First-principles data

We ran DD-PBE0 on interstitial O2 in a-In2O3 (remark: a learned potential made the glass; not checked against measurements, and a related check on crystals missed) and found that its standard deviation over sites beside voids of the transition level (0/-2) is 0.28 eV, its standard deviation over sites beside voids of the transition level (0/-1) is 0.48 eV and its standard deviation over sites beside voids of the transition level (-1/-2) is 0.23 eV.